DFT results

formula  space group  case  theory  remark  surface formation energy [J m-2]
LiInTe2  Pna21  (120) surface  r2SCAN meta-GGA  -  0.31
YCo4B2C(131) surface  Cmmm  -  r2SCAN meta-GGA  -  1.80
Ag2Mg2AlV3O12(130) surface  Cc  -  DFT (PBEsol)  perhaps lowered by a distortion  0.75
Ti6Ga2O(100) surface  Fm-3m  -  r2SCAN meta-GGA  may be polar  1.94
Zr6Pd16Ga7  Fm-3m  (210) surface  r2SCAN meta-GGA  -  1.70
Ti3Mo2Ru2  R-3m  (21-37) surface  r2SCAN meta-GGA  -  2.94
Cs5Rb10Cu15SbO4(AsO4)9(20-1) surface  Cm  -  r2SCAN meta-GGA  may be polar  0.55
LaSc8Mg23(001) surface  P4/mmm  -  r2SCAN meta-GGA  -  0.98
Hf2Ge8TaMoF32  P-1  (01-1) surface  r2SCAN+rVV10  perhaps lowered by a distortion  0.22
Cd2GeSiAs4  I-4  (101) surface  r2SCAN+rVV10  -  0.82
KBa2Pt8(10-11) surface  P3m1  -  r2SCAN meta-GGA  -  1.11
PdW18S35  P3m1  (0001) surface  r2SCAN+rVV10  -  0.20
Hg2Nb2O7(110) surface  Ima2  -  r2SCAN meta-GGA  may be polar  1.43
Mg8Cd8Sn16P31N(-111) surface  P1  -  r2SCAN meta-GGA  may be polar  0.80
In3TaTe4  I-43m  (110) surface  r2SCAN meta-GGA  -  0.07
AgCdVO4(121) surface  Pnma  -  r2SCAN meta-GGA  -  0.71